DFT results

NH2NH on (211)-oriented rhodium with a preadsorbed MeCp density of 1.7 × 10¹⁴ cm⁻², surface cell area 1.78 nm² by r2SCAN+rVV10//rev-vdW-DF2 (remark: the same calculation in rev-vdW-DF2 missed its lab check on clean surfaces; the layer has a lower arrangement that the search missed; the slab's lower magnetic state isn't used) -> formation energy referenced to gas-phase NH3 and H2 0.60 eV
CH3C(CH2)CH2* on Al/Ru-terminated RuAl(110) by optB88-vdW//rev-vdW-DF2 (remark: the same calculation in rev-vdW-DF2 missed its lab check) -> formation energy referenced to gas-phase CH4 and H2 2.29 eV